DFT results

## a-TiO2 (4.1 OH/nm²), reaction Ru(EtCp)(NC4H4) → RuC11H13N(H)* (in which the surface's O-H bond parts, with what it took from the surface in brackets; Ru(EtCp)(NC4H4) = (ethylcyclopentadienyl)(pyrrolyl)ruthenium), 1.46 nm² supercell
r2SCAN+rVV10 results
remark: one patch of a glass that a learned potential made
product-state length of the newly formed N–H bond: 1.07 Å

## GaN(10-10) with all outermost Ga and N atoms singly capped by F and H respectively, etch step *NH + HF(g) → F (on 1 Ga) + *NH-H (HF splitting its H-F bond), 0.99 nm² surface cell
r2SCAN+rVV10 results
product N-H bond length (new bond): 1.03 Å

## Si3N4(0001) (β phase) covered by NH2 at 6.0 per nm² and NH at 6.0 per nm², etch step (*N)SiF3 + HF(g) + H2O(g) → *NH + H2O(g) + SiF4(g) (HF breaking the last Si-N back bond, with H2O as the proton's relay; once the site has reacted with 2 HF; the site also has a dative bond), 1.50 nm² surface cell
r2SCAN+rVV10 results
remark: the reference surface relaxed to a lower form
N-H distance of the newly formed bond in the product: 1.01 Å